{"formula": "slab model of the orthorhombic Pca21 HfO2 (111) surface (free-standing, 4 cation layers)", "case": "c as the polar axis, uptake of 4 H2O per surface plus transfer of 1 H⁺ from the positive to the negative surface, cell area 45 Å²", "xc": "r2SCAN+rVV10", "remark": "not checked against measurements; some molecules are loosely bound and turn easily; sensitive to the arrangement of H; the k-mesh can miss a band edge", "bulk-referenced electron affinity (positive polarization face) [eV]": 1.25, "electron affinity χ of the negatively poled surface, referenced to the bulk conduction band minimum [eV]": 0.31}